Computed values

rhombohedral Mg2Zn5S5Te2 [No. 160]
functional: PET-OMat-S (machine-learned potential)
volume: 23.6 Å³ per atom

BaNiSn3 [I4mm], +2% biaxial strain in the (001) plane
functional: HSE06
theoretical band gap: 0.00 eV

monoclinic Sc2InAlGaN5 [No. 8]
functional: r2SCAN
static permittivity: 64.9

VRu2Zn [P4/mmm], -0.5% uniaxial strain along [110]
functional: HSE06
remark: without LO-TO splitting
top optical phonon: 300 cm⁻¹

hexagonal SrMgAl4 [No. 191], uniaxially strained by +1% along [11-20]
functional: HSE06
volume: 22.5 Å³ per atom

rhombohedral Zn5S3SeTe [No. 160], biaxially strained by +3% in the (10-10) plane
functional: r2SCAN
lattice constant a: 3.921 Å
lattice constant c: 49.93 Å
density: 4.605 g/cm³
mean distance to the nearest neighbour: 2.409 Å
shortest distance from Se to its first shell of neighbours: 2.452 Å
longest distance from Se to its first shell of neighbours: 2.504 Å

tetragonal CdSc2Ag [No. 123]
functional: MS2
density of states within about 0.2 eV of the Fermi level: 0.757 states/eV per atom
mean Fermi velocity: 3.609 10⁵ m/s

tetragonal BeGaAlTe4 [No. 82], biaxially strained by +1.6% in the (001) plane
functional: PET-MAD-S 1.6+D3(BJ) (machine-learned potential)
energy relative to the unstrained cell: 2.848 meV/atom
mean in-plane stress, positive in tension: 0.974 GPa